DFT results

Cs2NaYH6 (Fm-3m) / PBE0 / calculated E_gap: 4.65 eV
La2CoSnO6 (P2_1/c) / r2SCAN+U / heat of formation: -2.79 eV atom⁻¹
Co3Ru3In2Al4 (P4/mmm) / DFT-r2SCAN / heat of formation: -0.37 eV atom⁻¹
MnFe3SiTe2Cl2 (P3m1) / DFT-r2SCAN / theoretical density: 4.83 g/cm³ / formation energy ΔE_cp relative to the most competing phases: 50 meV atom⁻¹ / total density of states (TDOS) at E_F: 0.26 per eV per atom
strontium cyanamide (SrCN2) (P6_3/mmc) / DFT-r2SCAN / calculated E_gap: 3.53 eV
Y3ThN4 (R-3m) / r2SCAN+rVV10 / incompressibility: 171 GPa
HfTa2O7 (Pnma) / DFT-r2SCAN / total magnetic moment per atom: 0.00 μB per atom
barium ruthenate (BaRuO3) (R-3m) / DFT-r2SCAN / cell volume per atom: 14.1 A^3/atom
ordered BaZr0.5Ti0.5S3 (P2_1/c) / DD-r2SCANH with spin-orbit coupling / calculated E_gap: 1.46 eV
ordered Mg2PI0.5Br0.5 (I-42m) / r2SCAN+rVV10 / modulus of elasticity in shear: 14 GPa / modulus of elasticity: 38 GPa
LaNb3O9 (C2/m) / DFT-r2SCAN / theoretical density: 5.07 g/cm³ / formation energy ΔE_cp relative to the most competing phases: 26 meV atom⁻¹ / cohesive energy per atom: 6.87 eV atom⁻¹
CoNi2Zn (P4/mmm) / DFT-r2SCAN / maximum magnetic moment on an individual atom: 2.09 Bohr magnetons / saturation magnetization: 0.00 T / magnitude of the spin polarisation of the Fermi-level density of states: 0.00 % / energy by which FM order is favored over the best competing order: -11 meV per magnetic atom
Hf3PbB5 (R-3m) / DFT-r2SCAN / heat of formation: -0.89 eV atom⁻¹
Cs2S4O13 (C2/c) / DFT-HSE06 / calculated minimum direct energy gap: 6.94 eV
Ca2As2O7 (C2) / r2SCAN+rVV10 / modulus of elasticity in shear: 36 GPa / modulus of elasticity: 95 GPa
Ta8Mo4AsSe23 (Cm) / r2SCAN+rVV10 / incompressibility: 48 GPa
Cu12Sb3AsS16 (Amm2) / DFT-r2SCAN / heat of formation: -0.30 eV atom⁻¹
Mo3B2 (201) (P4/mbm) / DFT-r2SCAN / surface energy γ: 2.82 J/m2
NaSrP (P-62m) / DFT-r2SCAN / total magnetic moment per atom: 0.00 μB per atom
RbAuTiO3 (Imma) / DFT-HSE06 / heat of formation: -2.01 eV atom⁻¹
Ni11Mn2O13 (P-1), neutral Ni vacancy / r2SCAN+U / change in net magnetic moment per vacancy: 0.00 Bohr magnetons
Ca2BiAlO6 (P21/c) / r2SCAN+rVV10 / heat of formation: -2.58 eV atom⁻¹
CsZr8W44Bi8 (P4/mmm) / DFT-PBEsol / cell volume per atom: 20.2 A^3/atom
Yb5(PO4)3(OH) (P6_3) / DFT-r2SCAN / total magnetic moment per atom: 0.00 μB per atom